Simulation summary

Crystal, Space group, System, Theory, Remark, Result
CoPd3, I4/mmm, "(100) surface, 3.8 Å film", PBEsol+SOC, -, magnetic moment per atom 0.81 Bohr magnetons per atom
CsNaHgTe2, No. 12, "neutral V_Cs defect, 30 atoms per supercell, pure elements as reference", HSE06 hybrid DFT, doubtful: it includes the strain energy of another functional's geometry, formation energy 3.65 eV
TiCo2NiSi2, Pmn21, "(100) surface, 7.2 Å film", MACE-MPA-0 (machine-learned potential), -, E_surf 2.41 J/m2
RbKCuAs, No. 11, "Ca_Rb defect, sublattice concentration 1/8", DFT (PBEsol), -, substitutional energy 0.37 eV
ordered RbSr0.5Ca0.5As, No. 115, "Sb_As defect, sublattice concentration 1/8", r2SCAN+D3(BJ), doubtful: it includes the strain energy of another functional's geometry, substitutional energy 0.17 eV
ordered Hg0.2Zn0.8S0.6Se0.4, No. 44, -, DFT (PBEsol), -, hole eff. mass (directional harmonic avg.) 0.247 m0; Hill-averaged shear modulus G_H 27.40 GPa; VRH Young's modulus 72.63 GPa; polycrystalline Poisson's ratio ν (Hill average) 0.325; v_L (polycrystal) 4.381 km/s
ScCu9Al2, No. 12, "neutral O_i defect, 36 atoms per supercell", r2SCAN meta-GGA, -, largest atomic shift in the host crystal 0.792 Å
Nb2W3Mo2, No. 166, "neutral V_Nb defect, 28 atoms per supercell, pure elements as reference", DFT-LDA, doubtful: it includes the strain energy of another functional's geometry, formation energy 4.52 eV